Crystal & System & Functional & Remark & Result \\
\hline
amorphous Y2O3 & reaction Y-O + NH3 → Y-NH2 + H-O of one molecule with one Y-O bond, at one 2.19 Å bond picked for a low transition state, with the attacked Y bonded to 6 O, and the leaving O to 3 Y at angles of 113° and 124° to the bond & PBE0-D3(BJ) on r2SCAN+rVV10 geometries & barely checked against measurements; a learned potential made the glass; other bonds change too; probably about 0.2 eV too low, to judge by coupled cluster on molecules; the search is unsure in glasses with a metal; the attacked bond doesn't fully break & activation barrier (from the molecule's lowest state beside the bond) 0.26 eV \\
Si(110) with a single hydrogen atom chemisorbed on each first-layer silicon atom & etch step (*Si)(*SiH)2SiH + NF2(g) → (*Si)(*SiH)2Si• + NHF2(g) (NF2• taking H), lateral cell size: 1.25 nm² & RPBE//r2SCAN+rVV10 & r2SCAN+rVV10 missed its lab check on barriers; semilocal DFT tends to lower or remove radicals' barriers & activation barrier (from the adsorbed state) 0.40 eV; transition-state energy (relative to the separated reactants) 0.48 eV; reverse barrier (from the adsorbed products) 0.30 eV; overall barrier (largest rise from any state to a later one, desorption included) 0.48 eV \\
bare rutile-phase SnO$_2$(110) slab & ligand transfer O* + MoF6 → O-MoF5* + F*, which hands F to a top Sn atom (originally bonded to 5 O), in-plane supercell area: 1.29 nm2 & HSE06-D3(BJ)//r2SCAN+rVV10 & not checked against measurements; a higher saddle may lie on the way; sensitive to the slab's thickness; the saddle may be that of another motion & activation barrier (from the adsorbed state) 0.00 eV; transition-state energy (relative to the separated reactants) -1.59 eV; reverse barrier 0.52 eV; overall barrier (largest rise from any state to a later one) 0.00 eV \\
hydroxylated monoclinic-phase ZrO$_2$(001) at 7.5 bridging OH per nm² & reaction O-H* + InMe3 → O-InMe2* + CH4 (first ligand exchange), computational cell spanning 1.07 nm^2 & r2SCAN+rVV10 & this method missed its lab check on barriers & activation barrier (from the adsorbed state) 0.52 eV; transition-state energy (relative to the separated reactants) -0.65 eV; reverse barrier (from the adsorbed products) 1.68 eV; overall barrier (largest rise from any state to a later one, desorption included) 0.52 eV \\
(01-12)-oriented InF$_3$ surface & ligand transfer F* + SiCl4 → Cl* + SiFCl3, which hands Cl to a top In atom (originally bonded to 6 F; already with 2 Cl in place of as many F), in-plane supercell area: 1.17 nm2 & HSE06-D3(BJ)//r2SCAN+rVV10 & r2SCAN+rVV10 missed its lab check on barriers; a higher saddle may lie on the way; the saddle covers only a later part of the step & activation barrier (from the adsorbed state) 1.46 eV; transition-state energy (relative to the separated reactants) 0.95 eV; overall barrier (largest rise from any state to a later one, desorption included) 1.46 eV \\
hydroxylated α-Al$_2$O$_3$(0001), with 15.3 bridging OH per nm² & reaction O-AlMeCl* + O → O-AlCl(CH2)* + OH (hydrogen abstraction by a radical; following O-H* + AlMe2Cl → O-AlMeCl* + CH4; the grafted Al is bonded to one O and two OH of the surface), computational cell spanning 1.37 nm^2 & HSE06-D3(BJ)//r2SCAN+rVV10 & not checked against measurements & activation barrier (from the adsorbed state) 0.19 eV; transition-state energy (relative to the separated reactants) -0.13 eV; reverse barrier (from the adsorbed products) 0.54 eV; overall barrier (largest rise from any state to a later one, desorption included) 0.49 eV \\
bare Si$_{0.5}$Ge$_{0.5}$(001)-2×1 surface, epitaxially strained to silicon (−2.0%) & reaction Sn (adatom) + Si (top layer) → Sn (top layer) + Si (adatom) (an adatom's exchange into the top layer), 2.36 nm² simulation cell & HSE06-D3(BJ)//r2SCAN+rVV10 & not checked against measurements; a structure isn't fully relaxed; one random arrangement of the alloy & activation barrier 1.85 eV; reverse barrier 1.06 eV \\
hexagonal La$_2$O$_3$, clean (0001) surface & etch step CH2F2(g) → CH2F (on 1 La and 1 O) + F (on 3 La), with the surface's La-O formed (CH2F2 breaking its C-F bond), lateral cell size: 1.20 nm² & HSE06-D3(BJ)//r2SCAN+rVV10 & not checked against measurements; a lower path may exist & activation barrier (from the adsorbed state) 2.28 eV; transition-state energy (relative to the separated reactants) 1.90 eV; reverse barrier 3.79 eV; overall barrier (largest rise from any state to a later one) 2.28 eV \\
SiO$_2$(101) (α-cristobalite, 4.9 single silanols/nm²) & reaction Sn-O-H* + SiH3(NiPr2) → Sn-O-SiH3* + HNiPr2 (next cycle's ligand exchange; following O-H* + SnCl4 → O-SnCl3* + HCl and then O-SnCl3* + H2O → O-SnCl2(OH)* + HCl and then O-SnCl2(OH)* + H2O → O-SnCl(OH)2* + HCl and then O-SnCl(OH)2* + H2O → O-Sn(OH)3* + HCl; the grafted Sn is bonded to one O and one OH of the surface), computational cell spanning 1.63 nm^2 & HSE06-D3(BJ)//r2SCAN+rVV10 & r2SCAN+rVV10 missed its lab check on barriers; a barrierless path may exist; the starting surface has a lower form & activation barrier (from the adsorbed state) 0.18 eV; transition-state energy (relative to the separated reactants) -0.63 eV \\
Ge(111) with a single hydrogen atom chemisorbed on each first-layer germanium atom & etch step (*Ge)GeH2(OH) → *GeH + GeH(OH)(g) (GeH(OH) leaving), lateral cell size: 1.25 nm² & HSE06-D3(BJ)//r2SCAN+rVV10 with a ωB97M-V cluster correction & r2SCAN+rVV10 missed its lab check on barriers & activation barrier 1.90 eV; overall barrier (largest rise from any state to a later one, desorption included) 1.90 eV \\
β-Si$_3$N$_4$(0001) bearing 6.0 NH$_2$ groups and 6.0 NH groups per nm² & reaction N-H* + Sb(OEt)3 → N-Sb(OEt)2* + EtOH (first ligand exchange), 1.50 nm² simulation cell & HSE06-D3(BJ)//r2SCAN+rVV10 & r2SCAN+rVV10 missed its lab check on barriers & activation barrier (from the adsorbed state) 0.95 eV; transition-state energy (relative to the separated reactants) -0.21 eV; reverse barrier (from the adsorbed products) 0.79 eV; overall barrier (largest rise from any state to a later one, desorption included) 0.95 eV \\
wurtzite-phase ZnO(0001) ALD starting surface with 5.6 bridging hydroxyls (OH) per nm² & reaction O-H* + AlMe2(OiPr) → O-AlMe(OiPr)* + CH4 (first ligand exchange), 1.08 nm² simulation cell & RPBE//r2SCAN+rVV10 & r2SCAN+rVV10 missed its lab check on barriers; the polar slab has an unscreened field & activation barrier (largest rise from a minimum to a saddle) 1.14 eV; transition-state energy (relative to the separated reactants) -0.06 eV; reverse barrier (largest rise from a minimum to a saddle) 1.92 eV \\
amorphous InGaZnO4 with 6.9 OH per nm² & reaction O-H* + SiCl4 → O-SiCl3* + HCl (first ligand exchange), 1.16 nm² cell & rev-vdW-DF2//r2SCAN+rVV10 & r2SCAN+rVV10 missed its lab check on barriers; a higher saddle may lie on the way; one patch of a glass that a learned potential made & activation barrier (from the adsorbed state) 0.62 eV; transition-state energy (relative to the separated reactants) -0.29 eV; reverse barrier (from the adsorbed products) 0.81 eV; overall barrier (largest rise from any state to a later one, desorption included) 0.62 eV \\
pristine MgO(100) surface & ligand transfer O* + GeF4 → O-GeF3* + F*, which hands F to a top Mg atom (originally bonded to 5 O), in-plane supercell area: 1.41 nm2 & r2SCAN+rVV10 & not checked against measurements; a lower path may exist; the saddle may be that of another motion & activation barrier (from the adsorbed state) 2.29 eV; transition-state energy (relative to the separated reactants) -0.18 eV; reverse barrier 0.03 eV \\
otherwise clean InN(11-20) & reaction OH* → O* + H* (decomposition of an adsorbed fragment; the group's H moves to a surface N atom that is three or more bonds from its site, and its O atom bonds to a surface In atom that is two bonds from its site) at two bonded surface atoms (In-OH and N-H), 1.40 nm² cell & RPBE//r2SCAN+rVV10 & r2SCAN+rVV10 missed its lab check on barriers; the reference surface relaxed to a lower form & activation barrier 0.84 eV; reverse barrier 0.24 eV \\
bare monoclinic HfO2(001) & etch step CF3I(g) → CF3 (on 1 O) + I (on 2 Hf), with the surface's O-Hf and Hf-O formed, and O-Hf and Hf-O parted (CF3I breaking its C-I bond), 1.06 nm² cell & RPBE//r2SCAN+rVV10 & not checked against measurements; the surface is metastable, as it has a lower form & activation barrier (from the adsorbed state) 1.90 eV; transition-state energy (relative to the separated reactants) 2.08 eV; reverse barrier 3.51 eV; overall barrier (largest rise from any state to a later one) 2.08 eV \\